With rev-vdW-DF2, we obtain for Co5Al6 [C2/m] a DOS within ~0.4 eV of E_F of 0.455 states/eV per atom.
Calculations on a neutral tantalum vacancy (V(Ta)) in AlPt9Ta2 [P4/mmm, no. 123] (24 atoms per supercell) with DFT-r2SCAN yield a DOS within ~0.4 eV of E_F of 0.439 states/eV per atom.
With DFT-r2SCAN, we obtain for a neutral Pt vacancy in Pt2Pd3Cu [P4/mmm] (54-atom cell) a DOS within ~0.4 eV of E_F of 1.255 states/eV per atom.
With DFT-PBEsol, we obtain for substitutional germanium on the carbon site (Ge(C)) (next to 3 Nb and 1 Si) in Mo2NbSiC4 [P3m1, no. 156] (substitution level 1/16) a DOS within ~0.4 eV of E_F of 0.504 states/eV per atom.
Calculations on substitutional silver on the zinc site (Ag(Zn)) in Zn2Au3Pd7 [Fmmm, no. 69] (substitution level 1/6) with vdW-DF2 yield a DOS within ~0.4 eV of E_F of 0.700 states/eV per atom.
Calculations on a neutral Pd vacancy (site 3 of 4) in VPd9Zn2 [P4/mmm] (48-atom cell) with r2SCAN+SOC yield a DOS within ~0.4 eV of E_F of 0.826 states/eV per atom.
Calculations on SrYMg4Pt2 [Pm] with rev-vdW-DF2 yield a DOS within ~0.4 eV of E_F of 0.539 states/eV per atom.
Calculations on a neutral Zn-on-Mg antisite (next to 8 Au and 4 Zn) in Mg2PdAu4Zn [P4/mmm] (32-atom cell) with DFT-HSE06 yield a DOS within ~0.4 eV of E_F of 0.252 states/eV per atom.
Calculations on substitutional nickel on the aluminum site (Ni(Al)) in AlFeSi [I4mm, no. 107] (substitution level 1/9) with DFT-HSE06 yield a DOS within ~0.4 eV of E_F of 0.081 states/eV per atom, a spin polarisation in the vicinity of the Fermi level of 61.09 %, a net spin magnetization integrated over the cell of 8 μB and a maximum local spin moment of 1.381 μB.
Calculations on substitutional magnesium on the zinc site (Mg(Zn)) (next to 2 Cu and 10 Zn) in Zn8Cu [I4/mmm, no. 139] (substitution level 1/24) with DFT-r2SCAN yield a DOS within ~0.4 eV of E_F of 0.292 states/eV per atom.
With DFT-PBEsol, we obtain for a neutral hafnium antisite on the tin site (Hf(Sn)) in Sn3AgHf5 [P63/mcm, no. 193] (36 atoms per supercell) a DOS within ~0.4 eV of E_F of 0.718 states/eV per atom.
Calculations on substitutional nickel on the palladium site (Ni(Pd)) in a sheet of Pd2FeO6 (substitution level 1/8) with PBEsol+SOC yield a DOS within ~0.4 eV of E_F of 0.396 states/eV per atom, a net spin magnetization integrated over the cell of 7.997 μB, a maximum local spin moment of 1.748 μB and a maximum absolute m_orb over all atomic sites of 0.098 μB.